OSG (SiCOH) with one methyl group per three Si atoms (modeled as Si₃₀C₁₀O₅₅H₃₀), reaction Si-CH3 + HBr → Si-Br + CH4 of one molecule with one Si-CH3 bond, TS for breaking one 1.84 Å Si-C bond singled out for low TS energy, attacked Si center bearing 3 O and 1 C, outgoing C attached to 3 H and 1 Si with its other bonds 111°, 111° and 111° from the one that breaks
functional: r2SCAN+rVV10
remark: the glass is a bond-switching model
Bader charge of the attacked Si: 3.17 e
Bader charge of the leaving C: -0.28 e
Bader charge of the molecule's Br: -0.70 e
Bader charge of the transferred H: -0.05 e

sapphire (Al₂O₃), Si–C defect pair (Si_Al–C_O), charge 0, spin 1/2, about C1 symmetry, nucleus: Al with 5 O at 1.87 to 2.05 Å and 1 C at 2.04 Å, 2.04 Å from the atom with the most spin
functional: HSE06
remark: the isotropic part lacks core polarization
isotropic ²⁷Al hyperfine coupling a: 66.4 MHz
axial ²⁷Al hyperfine coupling b (A∥ = a + 2b): 7.33 MHz

amorphous indium zinc oxide with an atomic In:Zn ratio of 1:2, In atom (neighbours O at 2.04, 2.06, 2.10, 2.20 and 2.47 Å; nearest metal Zn at 3.18 Å), quenched sample no. 4, free of defects
functional: LAK ΔSCF on r2SCAN geometries
remark: not checked against measurements; a learned potential made the glass
core-level In 3d binding-energy shift (relative to its element's mean in the defect-free film): 0.13 eV

GaP (F-43m) with a substitutional tellurium concentration of 1.5×10²¹ cm⁻³ (6.25% of the phosphorus sublattice), ordered array of charge-neutral dopants, undoped r2SCAN cell parameters, dopant point group -43m
functional: r2SCAN
remark: not checked against measurements
mean nearest-neighbor distance of Te: 2.642 Å
displacement of Te from the lattice site: 0.00 Å
mean nearest-neighbor distance of the replaced atom in the undoped host: 2.361 Å

Ir (space group No. 225), cleavage along a (111) plane doped with Te at Ir sites, 1 Te per 4 primitive in-plane unit cells (planar density 3.91 × 10¹⁴ cm⁻²), electrically neutral cell, fracture plane between layers initially 2.22 Å apart
functional: PBEsol on rescaled r2SCAN geometries
remark: the same calculation in r2SCAN missed its lab check
change in the relaxed work of separation per Te atom (its segregation energy from the crystal to the new surface, negative if it embrittles): -3.04 eV
relative change in the relaxed work of separation (from the pure crystal's): -36.0 %

a-InGaZnO (In:Ga:Zn = 3:1:1), O atom (bonded to 2 In, 1 Ga and 1 Zn; 3.06 Å from the defect) at interstitial H (charge -1; as a hydroxyl; nearest metals Zn at 2.3 Å, In at 2.5 Å, Zn at 2.5 Å, In at 2.7 Å and In at 3.0 Å)
functional: r2SCAN
remark: not checked against measurements; a learned potential made the glass; metals trap two of the electrons, and in HSE06 such forms are almost never as stable as charge +1; without the cell's charged background, about 0.2 eV higher per unit of positive charge; with the core hole its sign may differ
initial-state O 1s binding-energy shift (relative to its element's mean in the defect-free film): 0.08 eV
initial-state O 1s binding-energy shift (relative to the same atom without the defect): 0.02 eV

an O vacancy near the interface of amorphous La2O3 on amorphous SiO2, 4.1 Å into the amorphous La2O3 from interface 1, at a site bonded to 4 La, Fermi level at the VBM of amorphous La2O3, against O2 molecules
functional: HISS
remark: one site in one model; not converged with the cell's size; not checked against measurements
formation energy (charge 0): 6.31 eV

InGaZnO4 (space group P2/m), N on O's site next to N on O's site, Ga and Zn ordered in rows, charge +1, spin 1/2, on the O site with 2 Ga and 2 Zn at a mean 1.99 Å and the O site with 2 Ga and 2 Zn at a mean 1.99 Å, about C2h symmetry, nucleus: O with 2 Ga at 1.88 to 2.16 Å and 2 Zn at 1.97 to 1.99 Å, 3.32 Å from the atom with the most spin, mean of 4 alike
functional: PBEsol on HSE06 geometries
remark: the sign means little, as η is near 1
quadrupole coupling eQVzz/h of ¹⁷O: 2.47 MHz

bixbyite In₂O₃, Ti–Si defect pair (Ti_In–Si_In), defect charge +2, C1 point symmetry
functional: r2SCAN
mean distance from Si to 4 O neighbours (for the defect's Si): 1.690 Å
net spin moment: 0 μB

amorphous indium gallium oxide with an atomic In:Ga ratio of 2:1, O atom (bonded to 3 In and 1 Ga; 2.79 Å from the defect) at an O vacancy holding one H (charge +1; as H on metal; the missing O was bonded to 2 In and 1 Ga; nearest metals Ga at 1.9 Å, In at 2.1 Å, In at 2.2 Å, In at 3.4 Å and In at 3.6 Å)
functional: r2SCAN
remark: not checked against measurements; a learned potential made the glass; without the cell's charged background, about 0.2 eV higher per unit of positive charge; with the core hole its sign may differ
initial-state O 1s binding-energy shift (relative to its element's mean in the defect-free film): 0.68 eV
initial-state O 1s binding-energy shift (relative to the same atom without the defect): 0.18 eV

reaction SiH₂Cl₂* → SiH₂Cl* + Cl* on Si-terminated CoSi₂(111) precovered with 9.0 Cl per nm², in-plane cell area 1.12 nm²
functional: optB88-vdW//rev-vdW-DF2
remark: the same calculation in rev-vdW-DF2 missed its lab check on clean surfaces' barriers; the barrier may be too high, as the path starts above the reactants' lowest state; may include a further rebuilding of the surface
energy of the transition state relative to the gas-phase reactant: 3.25 eV

monoclinic (P21/c) ZrO2 with Sn on 6.25% of the cation sites, clamped to the polar phase's (001) plane at -2% biaxial strain, in its own lowest orientation, one quasi-random Zr30Sn2O64 cell
functional: LDA
remark: not checked against measurements
mean static permittivity (at fixed strain): 18.5
static permittivity normal to the film (at fixed strain, with its long axis along the film's normal and its twofold axis in the film's plane): 15.7
mean optical permittivity: 5.30
lowest principal static permittivity (at fixed strain): 15.5
middle principal static permittivity (at fixed strain): 19.3
highest principal static permittivity (at fixed strain): 20.6

6-coordinate surface site on α-AlF₃(011̄2), reaction Al* + 3 F* + 2 NMe3(g) → Al vacancy + AlF3(NMe3)2(g) at a top Al atom (originally bonded to 6 F), surface area of 1.92 nm² per cell
functional: r2SCAN+rVV10
remark: not checked against measurements
overall reaction energy per atom removed: 2.54 eV

SiC (space group P63mc), cleavage through a sheet of interstitial H in the (0001) plane, 4H polytype, 6.1 H per nm² or 1 per 2 primitive cells of the plane, neutral cell, cut between atomic planes 1.89 Å apart, with Si outermost on one side and C on the other
functional: r2SCAN
remark: may depend on the slab's thickness
rigid separation energy (rigidly separated, far apart): 3.278 J/m²

Al3Hf (space group I4/mmm), free-standing 0.45 nm thick (101) film, D022 structure, 5 atomic layers, both faces Al-terminated and cut 0.90 Å above the next Al layer, 300 K, current along [010]
functional: r2SCAN
remark: not checked against measurements
ballistic conductance per width: 4.56 G₀/nm
ballistic conductance per cross-sectional area: 0.790 ×10¹⁵ S/m²
ratio to the bulk's ballistic conductance per area: 1.51
ratio to the bulk's conductivity (at the same constant relaxation time): 1.29

(101) surface of α-cristobalite SiO₂ with 4.9 Q³ silanols/nm², band of the antisymmetric Ga-C stretch of CH3 bonded to Ga (2 modes per cell) at the reacting site after the step Hf-O-H* + GaMe3 → Hf-O-GaMe2* + CH4 (earlier: HfCl4 binds at O-H and loses Cl as HCl, then H2O replaces the grafted group's Cl with OH, releasing HCl (three times)), in-plane cell area of 1.6 nm²
functional: PBEsol
remark: not checked against measurements; the product may have lower forms; less sure, as it couples to atoms that were held
infrared intensity (per cell, field normal to the surface): 8.6 km/mol